| Formula | Case | Theory | Remark | Result |
|---|---|---|---|---|
| gas-phase ligand exchange In(CH3)3 + Si(CH3)3(N(CH3)2) → In(N(CH3)2)(CH3)2 + Si(CH3)4 | - | r2SCAN-D4//ωB97X-D3(BJ) | not checked against measurements | enthalpy change of the reaction at 298 K 5.7 kJ/mol |
| amorphous In-Ga-O with In:Ga = 1:2 | O atom (bonded to 3 Ga; 3.51 Å from the defect) at an O vacancy holding one H (charge +1; as H on metal; the missing O was bonded to 1 In and 2 Ga; nearest metals Ga at 1.7 Å, In at 2.2 Å, Ga at 2.4 Å, In at 3.2 Å and Ga at 3.6 Å) | r2SCAN | not checked against measurements; a learned potential made the glass; without the cell's charged background, about 0.2 eV higher per unit of positive charge; with the core hole its sign may differ | initial-state oxygen 1s core-electron binding energy minus its mean value in the film without defects 0.22 eV; initial-state ΔBE(O 1s) vs. the same atom without the defect 0.02 eV |
| aqueous cleavage of the Si-Si bond of SiH-Si at a corner of a ten-atom cage cut from silicon and capped with H, as on a (111) face (a cluster model of silicon) by water (helped by H3PO4) | 3 further explicit waters, etchant at 1 mol/L, a second alternative to the lowest path found, direct path with no adduct | PBE0-D3(BJ)/SMD//B3LYP-D4 | this method missed its lab check | activation free energy at 25 °C (largest rise from the reactants or any earlier minimum) 161.7 kJ/mol |
| F/Ge(110) at a coverage of one F on every top-layer Ge atom | etch step (*Ge)(*GeF)GeF2 + HF(g) → (*GeF)GeF3 + *GeH (HF breaking the Ge-Ge back bond; once the site has reacted with 1 F2), 1.36 nm² cell | r2SCAN+rVV10 | - | dipole change Δμ per cell along the outward surface normal (adsorbed-product state minus starting surface) -0.05 e Å |
| bare β-Ga2O3(010) | F atom (bonded to Ga of the surface) of reacted WF6 (split into F5W (on Ga and O) and F (on Ga)), coverage 0.73 per nm² | r2SCAN on r2SCAN+rVV10 geometries | the surface is metastable, as it has a lower form; other products may be lower | Q_Bader of F (ground state) -0.73 e; final-state partial charge on F from Bader analysis, including the charge of the core hole 0.03 e; ΔN_Bader of the adsorbate (core-hole state minus ground state, overestimates charge transfer) 0.22 |
| the reactant complex of the gas-phase abstraction Ga(C2H5)3 + O → Ga(C2H4)(C2H5)2 + OH | triplet | PBE0-D3(BJ)//ωB97X-D3(BJ) | not checked against measurements | enthalpy relative to the separated reactants at 298 K -154.3 kJ/mol |
| reaction Ir(C2H4)2(Cp)* → Ir(C2H4)(Cp)* + C2H4* on Si-terminated IrSi(011) (axes b < a < c) | - | RPBE//rev-vdW-DF2 | this method puts whole depositions too far uphill | surface reaction energy ΔE, each adsorbate in its own cell -1.20 eV |
| Ru(cyclo[CH2CHCHCHCHCH]) adsorbed on Ru(0001) precovered with 3.9 CO per nm² | 1.02 nm² cell | r2SCAN+rVV10//rev-vdW-DF2 | the same calculation in rev-vdW-DF2 missed its lab check on clean surfaces; it binds differently on the clean surface | change in adsorption energy relative to the clean surface (positive = weaker binding) 0.15 eV |
| water-induced Ti–O bond scission in aqueous Ti(OH)3-OTi(OH)3 (a molecular model of TiO2) | 1 further explicit water, in pure water, hydrolysis | PBE0-D3(BJ)/SMD//B3LYP-D4 | this method missed its lab check; includes the metal's uptake of water; the metal may hold too few waters; forms with a further bridge, which can be much lower, were left out | ΔG_RC relative to isolated reactants (T = 25 °C) 3.5 kJ/mol; Gibbs energy of the activated complex for titanium–oxygen bond rupture minus that of the isolated reactants at 25 °C 49.1 kJ/mol; product-complex free energy at 25 °C, referenced to the free reactants 30.3 kJ/mol |
| B diffusion along the Σ19 (116)[1-10] symmetric tilt grain boundary in bcc Mo | - | RPBE | the same calculation in r2SCAN missed its lab check | E_m(B_i) along [1-10] 1.29 eV |
| 4H-SiC | phosphorus–boron complex (P(C)–B(C)), 4H polytype, charge +1, spin 1/2, on the quasi-cubic site of C and the quasi-cubic site of C, about C1 symmetry, nucleus: Si with 4 C at 1.88 to 1.90 Å, 4.76 Å from the atom with the most spin | r2SCAN on HSE06 geometries | - | local spin population from Voronoi analysis 0.013 electrons |
| cubic Y2O3 | substitutional aluminum on the yttrium site (Al(Y)), on the Y site with 6 O neighbours at a mean 2.28 Å, net spin 0 μB at charge 0 and 1 μB at charge -1 | HSE06 | - | generalized coordinate change ΔQ, charge states 0/-1 2.73 amu^½ Å; largest atomic displacement between the 0 and -1 charge states 0.14 Å |